LiCNS (space group P63mc)
functional: PBE
Debye temperature (elastic): 246.2 K

YSc2GaN4 (space group I4/mmm)
functional: r²SCAN+D3(BJ)
Debye temperature (elastic): 714.0 K

Al1 Co1 Ru1 Ta1 (space group P4mm)
functional: r2SCAN
Debye temperature (elastic): 420.7 K

Br2 Cs1 Tl1 (space group P-3m1)
functional: PBE
Debye temperature (elastic): 101.3 K

Hf2 N2 Se1 (space group P-3m1), same cell size and shape as Hf2N2S
functional: r2SCAN
Debye temperature (elastic): 425.4 K

Cd1 Hg1 Mg1 Te3 (space group P3m1)
functional: LDA
Debye temperature (elastic): 152.9 K

C1 N1 Nb2 (space group P4/mmm)
functional: PBE
Debye temperature (elastic): 700.8 K

Ge1 Te1 (space group P63/mmc)
functional: PBEsol
Debye temperature (elastic): 241.2 K
observed: Ge1 Te1 (trigonal, distorted NaCl, R3m): Debye temperature = 205 K (calorimetric, 3-D Debye fit to heat capacity, 50 K to room temperature)

Al1 Ga1 In2 S6 (space group R3)
functional: PBEsol
Debye temperature (elastic): 334.2 K

As5 In6 P1 (space group Cm)
functional: MACE-MPA-0 (machine-learned potential)
Debye temperature (elastic): 222.2 K

Be1 Cd1 S8 Zn6 (space group P-42m)
functional: PBE
Debye temperature (elastic): 348.3 K

chalcopyrite LiGaTe2 (space group I-42d)
functional: PBEsol
Debye temperature (elastic): 176.7 K